Calculated properties

r²SCAN+rVV10 predicts that monoclinic C$_{14}$H$_{12}$F$_2$MnO$_6$ in P2$_1$/c has an area-normalized exfoliation energy of 13.7 meV/Å^2, a layer exfoliation energy (ΔE$_{exf}$) of 9 meV/atom, an E$_{exf}$ (unrelaxed layer) of 16.7 meV/Å^2 and a single-layer ionization energy (IE) of 5.18 eV.
r²SCAN+rVV10 predicts that tetragonal TeO$_2$F$_2$ in P4/mmm (remark: The exfoliation energy lies outside the usual range, so it may be wrong) has an area-normalized exfoliation energy of 4.3 meV/Å^2, a layer exfoliation energy (ΔE$_{exf}$) of 12 meV/atom and an E$_{exf}$ (lower-energy stacking) of 19.1 meV/Å^2.
r²SCAN+rVV10 gives monoclinic Ga$_2$Te$_3$ in C2/m an area-normalized exfoliation energy of 15.0 meV/Å^2, a layer exfoliation energy (ΔE$_{exf}$) of 66 meV/atom and a single-layer ionization energy (IE) of 4.79 eV.
r²SCAN+rVV10 predicts that monoclinic Hg$_2$P$_2$Se$_6$ in C2/c has an area-normalized exfoliation energy of 17.1 meV/Å^2, a layer exfoliation energy (ΔE$_{exf}$) of 64 meV/atom and a single-layer ionization energy (IE) of 5.95 eV.
r²SCAN+rVV10 gives triclinic C$_{16}$H$_{10}$O$_{10}$Zn$_2$ in P$\bar{1}$ an area-normalized exfoliation energy of 39.5 meV/Å^2, a layer exfoliation energy (ΔE$_{exf}$) of 33 meV/atom, an E$_{exf}$ (unrelaxed layer) of 98.4 meV/Å^2, a single-layer ionization energy (IE) of 6.46 eV and a 1L electron affinity of 3.68 eV.
r²SCAN+rVV10 predicts that orthorhombic AuAsTe in Pca2$_1$ has an area-normalized exfoliation energy of 25.3 meV/Å^2, a layer exfoliation energy (ΔE$_{exf}$) of 158 meV/atom and a single-layer ionization energy (IE) of 5.15 eV.
r²SCAN+rVV10 gives triclinic CdAlBr$_4$ in P$\bar{1}$ an area-normalized exfoliation energy of 11.2 meV/Å^2, a layer exfoliation energy (ΔE$_{exf}$) of 37 meV/atom, a single-layer ionization energy (IE) of 6.43 eV and a 1L electron affinity of 3.16 eV.
r²SCAN+rVV10 predicts that Na2Sn(OH)6 in R-3 has an area-normalized exfoliation energy of 30.6 meV/Å^2, a layer exfoliation energy (ΔE$_{exf}$) of 61 meV/atom and an E$_{exf}$ (unrelaxed layer) of 39.6 meV/Å^2.
r²SCAN+rVV10 gives InTeBr in P21/c an area-normalized exfoliation energy of 13.4 meV/Å^2, a layer exfoliation energy (ΔE$_{exf}$) of 71 meV/atom, a single-layer ionization energy (IE) of 6.67 eV and a 1L electron affinity of 4.10 eV.
r²SCAN+rVV10 gives triclinic PdTi$_2$S$_6$ in P$\bar{1}$ an area-normalized exfoliation energy of 21.5 meV/Å^2, a layer exfoliation energy (ΔE$_{exf}$) of 75 meV/atom, a single-layer ionization energy (IE) of 5.78 eV and a 1L electron affinity of 5.33 eV.
r²SCAN+rVV10 gives monoclinic TiV$_2$S$_6$ in C2/m an area-normalized exfoliation energy of 20.4 meV/Å^2, a layer exfoliation energy (ΔE$_{exf}$) of 64 meV/atom, an E$_{exf}$ (lower-energy stacking) of 22.7 meV/Å^2, a N(E$_F$) of the monolayer of 0.21 per eV per atom and a monolayer band overlap of 0.26 eV.
r²SCAN+rVV10 predicts that orthorhombic Li$_2$IBr·2H$_2$O in Pmm2 has an area-normalized exfoliation energy of 37.7 meV/Å^2, a layer exfoliation energy (ΔE$_{exf}$) of 96 meV/atom, a ΔV$_{vac}$ across the monolayer of 0.68 eV, a monolayer thickness between outermost atomic centers of 3.88 Å and a bulk layer spacing d of 5.43 Å.
r²SCAN+rVV10 predicts that monoclinic C$_7$H$_7$AgO$_3$S in P2$_1$/c has an area-normalized exfoliation energy of 11.5 meV/Å^2, a layer exfoliation energy (ΔE$_{exf}$) of 7 meV/atom, a single-layer ionization energy (IE) of 4.77 eV, a 1L electron affinity of 1.38 eV and a monolayer thickness between outermost atomic centers of 15.17 Å.
r²SCAN+U+rVV10 gives monoclinic W$_2$O$_3$I$_4$ in P2/m an area-normalized exfoliation energy of 15.8 meV/Å^2, a layer exfoliation energy (ΔE$_{exf}$) of 51 meV/atom, a Φ$_{monolayer}$ of 5.28 eV, a monolayer thickness between outermost atomic centers of 5.46 Å and a relaxation strain of the exfoliated layer of 0.0 %.
r²SCAN+rVV10 predicts that rhombohedral NbBSe in R$\bar{3}$m has an area-normalized exfoliation energy of 25.6 meV/Å^2, a layer exfoliation energy (ΔE$_{exf}$) of 39 meV/atom, a N(E$_F$) of the monolayer of 0.21 per eV per atom, a Φ$_{monolayer}$ of 5.16 eV and a monolayer thickness between outermost atomic centers of 6.69 Å.
r²SCAN+rVV10 predicts that monoclinic MnSb$_4$Se$_7$ in Cm has an area-normalized exfoliation energy of 25.7 meV/Å^2, a layer exfoliation energy (ΔE$_{exf}$) of 57 meV/atom and a ΔV$_{vac}$ across the monolayer of 0.22 eV.